{"compound": "cubic Ba₂ThTcO₆", "space_group": "#225", "method": "r2SCAN meta-GGA", "net magnetic moment μ [μ_B/atom]": 0.00}
{"compound": "orthorhombic La₅Ge₄", "space_group": "#62", "method": "r2SCAN meta-GGA", "net magnetic moment μ [μ_B/atom]": 0.10}
{"compound": "monoclinic V₄OF₁₁", "space_group": "#5", "method": "r2SCAN+U", "net magnetic moment μ [μ_B/atom]": 0.44}
{"compound": "cubic Ag₄MnCl₆F", "space_group": "#216", "method": "r2SCAN+U+rVV10", "net magnetic moment μ [μ_B/atom]": 0.33}
{"compound": "Y12Cu5Sn", "space_group": "Immm", "method": "r2SCAN meta-GGA", "net magnetic moment μ [μ_B/atom]": 0.04}
{"compound": "tetragonal FePd₄", "space_group": "#87", "method": "r2SCAN meta-GGA", "net magnetic moment μ [μ_B/atom]": 0.92}
{"compound": "monoclinic Fe₃Zn", "space_group": "#10", "method": "r2SCAN meta-GGA", "net magnetic moment μ [μ_B/atom]": 1.93}
{"compound": "orthorhombic Y₃ScCSb₂", "space_group": "#71", "method": "r2SCAN meta-GGA", "net magnetic moment μ [μ_B/atom]": 0.20}
{"compound": "orthorhombic TiNb₅Mn₆", "space_group": "#71", "method": "r2SCAN meta-GGA", "net magnetic moment μ [μ_B/atom]": 0.00}
{"compound": "KCrH4", "space_group": "P-1", "method": "r2SCAN meta-GGA", "net magnetic moment μ [μ_B/atom]": 0.00}
{"compound": "monoclinic V₄Cr₃", "space_group": "#8", "method": "r2SCAN meta-GGA", "net magnetic moment μ [μ_B/atom]": 0.00}
{"compound": "orthorhombic Mg₁₄NiMnO₁₆", "space_group": "#47", "method": "r2SCAN+U", "net magnetic moment μ [μ_B/atom]": 0.00}
{"compound": "cubic NbFeIrAl", "space_group": "#216", "method": "r2SCAN meta-GGA", "net magnetic moment μ [μ_B/atom]": 0.00}
{"compound": "V6Cr5Ru", "space_group": "Immm", "method": "r2SCAN meta-GGA", "net magnetic moment μ [μ_B/atom]": 0.21}
{"compound": "CdMnAl4Se8", "space_group": "P-4", "method": "r2SCAN+rVV10", "net magnetic moment μ [μ_B/atom]": 0.00}
{"compound": "monoclinic Li₂CoGeO₄", "space_group": "#7", "method": "r2SCAN+U", "net magnetic moment μ [μ_B/atom]": 0.00}
{"compound": "monoclinic NaV₂Cl₈", "space_group": "#12", "method": "r2SCAN+U+rVV10", "net magnetic moment μ [μ_B/atom]": 0.27}
{"compound": "monoclinic Li₅USe₅", "space_group": "#12", "method": "r2SCAN meta-GGA", "net magnetic moment μ [μ_B/atom]": 0.00}
{"compound": "orthorhombic CeYSe₃", "space_group": "#63", "method": "r2SCAN+rVV10", "net magnetic moment μ [μ_B/atom]": 0.20}
{"compound": "monoclinic Rb₂NaUSe₄", "space_group": "#10", "method": "r2SCAN+rVV10", "net magnetic moment μ [μ_B/atom]": 0.00}
{"compound": "monoclinic BaCaCuO₃", "space_group": "#12", "method": "r2SCAN meta-GGA", "net magnetic moment μ [μ_B/atom]": 0.00}
{"compound": "trigonal AcUHfS₆", "space_group": "#163", "method": "r2SCAN+rVV10", "net magnetic moment μ [μ_B/atom]": 0.00}
{"compound": "cubic Rb₂LiGdBr₆", "space_group": "#225", "method": "r2SCAN+rVV10", "net magnetic moment μ [μ_B/atom]": 0.70}
{"compound": "trigonal MnPdPtO₆", "space_group": "#163", "method": "r2SCAN meta-GGA", "net magnetic moment μ [μ_B/atom]": 0.00}